Calculated properties

formula  space group  functional  result
CuVO₄H₂  C2/c  r2SCAN+rVV10  crystal density 4.11 g/cm³; cohesion energy 4.67 eV atom⁻¹; total density of states (TDOS) at E_F 0.095 per eV per atom
Mg₃K₄Rb₂Si₃Te₆Se₆  C2  r2SCAN+rVV10  crystal density 3.51 g/cm³; signed distance to the hull of all other phases (positive above) 56 meV per atom; cohesion energy 3.35 eV atom⁻¹